Computed values

At the transition-state theory with Eckart tunneling on PBE0-D3(BJ)//ωB97X-D3(BJ) level, the gas-phase reaction Al(C₂H₅)(NH₂)₂ + NH₃ → Al(NH₂)₃ + C₂H₆ (remark: the same calculation in ωB97M-V missed its lab check on rates) shows a log10 k_HPL at 100 °C (k in cm³/molecule/s) of -17.5, a log10 k_HPL at 200 °C (k in cm³/molecule/s) of -16.7, a log10 k_HPL at 300 °C (k in cm³/molecule/s) of -16.0 and a log10 k_HPL at 400 °C (k in cm³/molecule/s) of -15.5.
According to transition-state theory with Eckart tunneling on PBE0-D3(BJ)//ωB97X-D3(BJ), the formation of IrHCl₃I from IrCl₃ and HI by gas-phase oxidative addition (remark: the same calculation in ωB97M-V missed its lab check on rates; overstated, as the saddle lies below the reactants; may be far slower at low pressure; strong spin-orbit coupling is left out) has a log10 k_HPL at 100 °C (k in cm³/molecule/s) of -9.6, a log10 k_HPL at 200 °C (k in cm³/molecule/s) of -9.6, a log10 k_HPL at 300 °C (k in cm³/molecule/s) of -9.8 and a log10 k_HPL at 400 °C (k in cm³/molecule/s) of -10.0.
According to transition-state theory with Eckart tunneling on PBE0-D3(BJ)//ωB97X-D3(BJ), the gas-phase ligand exchange Ni(acac)2 + Al(CH3)3 → Ni(acac)(CH3) + Al(acac)(CH3)2 (acac: acetylacetonate) (remark: not checked against measurements; a ground state's spin is unsure; overstated, as the saddle lies below the reactants) has a log10 k_HPL at 100 °C (k in cm³/molecule/s) of -11.9, a log10 k_HPL at 200 °C (k in cm³/molecule/s) of -12.9, a log10 k_HPL at 300 °C (k in cm³/molecule/s) of -13.5 and a log10 k_HPL at 400 °C (k in cm³/molecule/s) of -13.9.
According to transition-state theory with Eckart tunneling on r2SCAN-D4//ωB97X-D3(BJ), the oxidative addition of H₂S to Ir(acac)(CO)₂ to form IrH(acac)(SH)(CO)₂ in the gas phase (acac: acetylacetonate) (remark: the same calculation in ωB97M-V missed its lab check on rates; may be far slower at low pressure) has a log10 k_HPL at 100 °C (k in cm³/molecule/s) of -22.7, a log10 k_HPL at 200 °C (k in cm³/molecule/s) of -20.7, a log10 k_HPL at 300 °C (k in cm³/molecule/s) of -19.3 and a log10 k_HPL at 400 °C (k in cm³/molecule/s) of -18.3.
At the transition-state theory with Eckart tunneling on PW6B95-D3(BJ)//ωB97X-D3(BJ) level, the gas-phase protolysis Pt(CH3)CpCl2 + HCl → PtCpCl3 + CH4 (remark: the same calculation in ωB97M-V missed its lab check on rates) shows a log10 k_HPL at 100 °C (k in cm³/molecule/s) of -34.1, a log10 k_HPL at 200 °C (k in cm³/molecule/s) of -29.5, a log10 k_HPL at 300 °C (k in cm³/molecule/s) of -26.6 and a log10 k_HPL at 400 °C (k in cm³/molecule/s) of -24.5.
According to transition-state theory with Eckart tunneling on ωB97M-V//ωB97X-D3(BJ), the gas-phase reaction AlH(CH₃)Cl + H₂ → AlH₂Cl + CH₄ (remark: this method missed its lab check on rates) has a log10 k_HPL at 100 °C (k in cm³/molecule/s) of -29.6, a log10 k_HPL at 200 °C (k in cm³/molecule/s) of -26.1, a log10 k_HPL at 300 °C (k in cm³/molecule/s) of -23.7 and a log10 k_HPL at 400 °C (k in cm³/molecule/s) of -22.0.
According to transition-state theory with Eckart tunneling on PBE0-D3(BJ)//ωB97X-D3(BJ), the gas-phase reaction W(NH₂)₂Cl₄ + NH₃ → W(NH₂)₃Cl₃ + HCl (remark: the same calculation in ωB97M-V missed its lab check on rates) has a log10 k_HPL at 100 °C (k in cm³/molecule/s) of -16.6, a log10 k_HPL at 200 °C (k in cm³/molecule/s) of -16.0, a log10 k_HPL at 300 °C (k in cm³/molecule/s) of -15.6 and a log10 k_HPL at 400 °C (k in cm³/molecule/s) of -15.2.
At the transition-state theory with Eckart tunneling on PBE0-D3(BJ)//ωB97X-D3(BJ) level, the gas-phase abstraction Ru(cymene)(tmm) + F → Ru(cyclo[C(CH(CH3)2)CHCHC(CH2)CHCH])(tmm) + HF (cymene: p-cymene, tmm: trimethylenemethane) (remark: not checked against measurements; in ωB97M-V at 300 °C it's limited by collisions, so only an upper bound; overstated, as the saddle lies below the reactants) shows a log10 k_HPL at 100 °C (k in cm³/molecule/s) of -9.3, a log10 k_HPL at 200 °C (k in cm³/molecule/s) of -9.2, a log10 k_HPL at 300 °C (k in cm³/molecule/s) of -9.2 and a log10 k_HPL at 400 °C (k in cm³/molecule/s) of -9.2.